Simulation summary

| Compound | Symmetry | Method | Result |
|---|---|---|---|
| Rh2ZrSb | P63/mmc | DFT (r2SCAN) | ε2 at 0.5 eV excluding the intraband (Drude) term 27; ε2 at 0.75 eV excluding the intraband (Drude) term 10; ε2 at 1 eV excluding the intraband (Drude) term 19; ε2 at 1.25 eV excluding the intraband (Drude) term 26; ε2 at 1.5 eV excluding the intraband (Drude) term 22; ε2 at 2 eV excluding the intraband (Drude) term 12 |
| Ti4MoRu3 | P4/mmm | DFT (r2SCAN) | ε2 at 3 eV excluding the intraband (Drude) term 27; ε2 at 5 eV excluding the intraband (Drude) term 13 |
| Sc6Ru5Ge | Immm | DFT (r2SCAN) | ε2 at 3 eV excluding the intraband (Drude) term 15; ε2 at 5 eV excluding the intraband (Drude) term 12 |
| La2Pd2GeP | P-6m2 | DFT (r2SCAN) | ε2 at 3 eV excluding the intraband (Drude) term 9.6; ε2 at 5 eV excluding the intraband (Drude) term 8.1 |
| Y3Sb2As | P-3m1 | r2SCAN+rVV10 | ε2 at 0.5 eV excluding the intraband (Drude) term 3.8; ε2 at 0.75 eV excluding the intraband (Drude) term 1.7; ε2 at 1 eV excluding the intraband (Drude) term 8.5; ε2 at 1.25 eV excluding the intraband (Drude) term 14; ε2 at 1.5 eV excluding the intraband (Drude) term 12; ε2 at 2 eV excluding the intraband (Drude) term 12 |
| YRuIn5 | P4/mmm | DFT (r2SCAN) | ε2 at 0.5 eV excluding the intraband (Drude) term 54; ε2 at 0.75 eV excluding the intraband (Drude) term 29; ε2 at 1 eV excluding the intraband (Drude) term 25; ε2 at 1.25 eV excluding the intraband (Drude) term 26; ε2 at 1.5 eV excluding the intraband (Drude) term 22; ε2 at 2 eV excluding the intraband (Drude) term 20 |
| LaAg3Al2 | Cmcm | DFT (r2SCAN) | ε2 at 3 eV excluding the intraband (Drude) term 14; ε2 at 5 eV excluding the intraband (Drude) term 6.5 |
| C15 MgZn2 | Fd-3m | DFT (r2SCAN) | ε2 at 0.5 eV excluding the intraband (Drude) term 51; ε2 at 0.75 eV excluding the intraband (Drude) term 99; ε2 at 1 eV excluding the intraband (Drude) term 86; ε2 at 1.25 eV excluding the intraband (Drude) term 53; ε2 at 1.5 eV excluding the intraband (Drude) term 53; ε2 at 2 eV excluding the intraband (Drude) term 42 |
| LaNi4Ga8 | I4/mmm | DFT (r2SCAN) | ε2 at 3 eV excluding the intraband (Drude) term 17; ε2 at 5 eV excluding the intraband (Drude) term 12 |
| Pd2Pt3Au | C2/m | DFT (r2SCAN) | ε2 at 3 eV excluding the intraband (Drude) term 10; ε2 at 5 eV excluding the intraband (Drude) term 4.5 |
| Ca2Ag3Zn | Fmmm | DFT (r2SCAN) | ε2 at 0.5 eV excluding the intraband (Drude) term 33; ε2 at 0.75 eV excluding the intraband (Drude) term 11; ε2 at 1 eV excluding the intraband (Drude) term 13; ε2 at 1.25 eV excluding the intraband (Drude) term 23; ε2 at 1.5 eV excluding the intraband (Drude) term 16; ε2 at 2 eV excluding the intraband (Drude) term 8.3 |
| HgSn2Bi2 | C2/m | r2SCAN+rVV10 | ε2 at 3 eV excluding the intraband (Drude) term 9.5; ε2 at 5 eV excluding the intraband (Drude) term 2.5 |
| Zr3Zn5 | Amm2 | DFT (r2SCAN) | ε2 at 0.5 eV excluding the intraband (Drude) term 34; ε2 at 0.75 eV excluding the intraband (Drude) term 39; ε2 at 1 eV excluding the intraband (Drude) term 45; ε2 at 1.25 eV excluding the intraband (Drude) term 39; ε2 at 1.5 eV excluding the intraband (Drude) term 29; ε2 at 2 eV excluding the intraband (Drude) term 22 |
| La2SnSe | Cmcm | r2SCAN+rVV10 | ε2 at 0.5 eV excluding the intraband (Drude) term 40; ε2 at 0.75 eV excluding the intraband (Drude) term 26; ε2 at 1 eV excluding the intraband (Drude) term 23; ε2 at 1.25 eV excluding the intraband (Drude) term 13; ε2 at 1.5 eV excluding the intraband (Drude) term 11; ε2 at 2 eV excluding the intraband (Drude) term 9.2 |
| Ac4Mg3Cd | P4/mmm | DFT (r2SCAN) | ε2 at 3 eV excluding the intraband (Drude) term 9.7; ε2 at 5 eV excluding the intraband (Drude) term 3.1 |
| SrIr4Bi12 | Im-3 | r2SCAN+rVV10 | ε2 at 3 eV excluding the intraband (Drude) term 18; ε2 at 5 eV excluding the intraband (Drude) term 7.3 |